compound, space group, functional, V/N [Å³ per atom]
ordered Sn0.5Si0.5O2, P-421m, rigid-ion Morse (force field), 10.1